Calculated properties

crystal  theory  remark  result
palladium monogermanide/cadmium sulfide (10-10) stack  r2SCAN with HSE06 band edges  this method failed a lab check: a barrier's change between two contacts on one III–V crystal; this method failed a lab check: a barrier's change between two nitrides or other such compounds on Si or Ge  φ_Bn 0.48 eV; φ_Bp 1.69 eV
chromium(110) coating on lithium niobate-structured lithium tantalate (10−10)  r2SCAN+rVV10 with HSE06 band edges  -  φ_Bn 0.63 eV
cubic hafnium nitride (100)/cubic aluminum antimonide (110)  r2SCAN+rVV10 with HSE06 band edges  this method failed a lab check: a barrier's change between two metals on one substrate  φ_Bn 1.34 eV; φ_Bp 0.22 eV
1L-MoS2 covered by amorphous Si0.6Er0.4O1.8  r2SCAN with hybrid band edges  a learned potential made the glass; this method failed its lab check; 4f levels left out  CBO (Si0.6Er0.4O1.8 relative to MoS2) 2.785 eV; VBO (MoS2 relative to Si0.6Er0.4O1.8) 2.605 eV
tetragonal niobium phosphide (001)/cubic aluminum antimonide (110)  r2SCAN+rVV10 with HSE06 band edges  this method failed a lab check: a barrier's change between two metals on one substrate  φ_Bn 1.10 eV; φ_Bp 0.46 eV
Ni3Si on Si(001), with segregated Se  r2SCAN with HSE06 band edges  this method failed its lab check  φ_Bn 0.19 eV; φ_Bp 0.93 eV
V(110) on Ta2O5(110) (B-type pentoxide structure)  r2SCAN+rVV10 with HSE06 band edges  -  φ_Bn 0.71 eV
CaGe/In2AsP(110) stack  r2SCAN with HSE06 band edges  this method failed its lab check  φ_Bn -0.29 eV; φ_Bp 1.04 eV
Ga2AsP covered by amorphous Ti0.9Dy0.1O1.95  r2SCAN with hybrid band edges  a learned potential made the glass; this method failed its lab check; 4f levels left out  CBO (Ti0.9Dy0.1O1.95 relative to Ga2AsP) 0.248 eV; VBO (Ga2AsP relative to Ti0.9Dy0.1O1.95) 2.492 eV
L12 CuAu3(110)/α-CdP2(100)  r2SCAN+rVV10 with HSE06 band edges  this method failed a lab check: a barrier's change between two metals on one substrate  φ_Bn 1.11 eV; φ_Bp 1.01 eV
titanium disilicide (111) [Fddd]/orthorhombic tin monosulfide (100)  r2SCAN+rVV10 with HSE06 band edges  this method failed a lab check: a barrier's change between two metals on one substrate  φ_Bn 0.72 eV; φ_Bp 0.50 eV
P63/mmc Cr2AlC(0001) on F-43m CdSe(110)  r2SCAN+rVV10 with HSE06 band edges  this method failed a lab check: a barrier's change between two metals on one substrate  φ_Bn 0.22 eV; φ_Bp 1.17 eV